Computed values

r²SCAN gives a (112)-oriented surface of LuSnF7 (space group P2_1/c) a surface energy of 0.82 J/m2.

PBEsol gives a (331)-oriented surface of TlNbO3 (space group Fd-3m) a surface energy of 0.69 J/m2.

r²SCAN gives the (110) surface of Nb4PtZn2 (space group Cmmm) a surface energy of 2.25 J/m2.

r²SCAN predicts that a (001)-oriented surface of Fe3Co2B3 (space group I-42m) has a surface energy of 2.39 J/m2.

r²SCAN gives a (110)-oriented surface of AuZnAl (space group F-43m) a surface energy of 1.11 J/m2.

r²SCAN predicts that a (102)-oriented surface of LaInN2 (space group Pnma) has a surface energy of 1.20 J/m2.

r²SCAN gives a (0001)-oriented surface of TaNbInC (space group P6_3/mmc) a surface energy of 0.95 J/m2.

r²SCAN gives a (118)-oriented surface of YNiGa3Ge (space group I4mm) (spin polarisation off) a surface energy of 1.05 J/m2.

r²SCAN predicts that the (02-21) surface of GdScO2 (space group R-3m) (remark: may be polar) has a surface energy of 1.03 J/m2.

r²SCAN predicts that a (211)-oriented surface of Ni2BeSi (space group Fm-3m) (spin polarisation off) has a surface energy of 2.12 J/m2.

r²SCAN gives the (1-10) surface of KHg4InGa4Se6S6 (space group P1) (another cut) a surface energy of 0.37 J/m2.

r²SCAN gives a (01-14)-oriented surface of NiCu4Ge (space group P-3m1) (spin polarisation off) a surface energy of 1.41 J/m2.